First-principles data

ordered WS1.5Se0.5 (No. 11), isolated sheet, 1L nanosheet; HSEsol; computed energy gap 2.3 eV
Mo2N3 (010) surface (No. 8), 17.1 Å slab; vdW-DF2; computed energy gap 0.0 eV
TaNbC (P3m1), (11-20) surface, 6.2 Å film; HSE06; computed energy gap 0.0 eV
Pd4As (No. 114); HSE06; computed energy gap 0.0 eV
Cr3Ru (No. 123); PBEsol; computed energy gap 0.0 eV [experimental value: Cr3Ru (Cr3Si type, Pm-3n): band gap = 0 eV (a metal, no gap)]
K2Li2HfSe4 (010) surface (No. 12), 6.0 Å slab; N12-SX; computed energy gap 1.5 eV
In2AlAs2Sb (Cm); optB86b-vdW; computed energy gap 0.0 eV
BaCaAg2TeSF2 (No. 44); HSE06; computed energy gap 2.2 eV